DFT results

Within rev-vdW-DF2//r²SCAN+rVV10, the reaction [C2F3O2]* + Ru(tmm)(CO)3 → [C2F3O2]Ru(tmm)(CO)2* + CO (Ru(tmm)(CO)3 = tricarbonyl(trimethylenemethane)ruthenium) at a full inhibitor layer of CF3COOH (bound by CF3COOH + OH* → C2O2F3* + H2O; 3.4 per nm²), less one molecule per cell, on amorphous SiO2 with 4.1 OH/nm² (slab cell with a surface area of 1.45 nm²) (remark: not checked against measurements; an unconfirmed saddle; one patch of a glass that a learned potential made; the slab has a lower form) is found to have an ETS − E(separated reactants) of 1.32 eV and a surface reaction barrier starting from the adsorbed state of 1.85 eV.